Calculated properties

ordered Bi₂S₀.₅Te₂.₅ (Cm) | MACE-MPA-0+D3(BJ) (machine-learned potential) | bulk modulus K 37 GPa
SrNi₃O₄ (Cmmm) | DFT-PBEsol | bulk modulus K 91 GPa
Ni2Pt7 (Fmmm) | PET-OMat-S (machine-learned potential) | bulk modulus K 227 GPa
MnRh₂Cd₄ (P4/mmm) | SevenNet-l3i5 (machine-learned potential) | bulk modulus K 88 GPa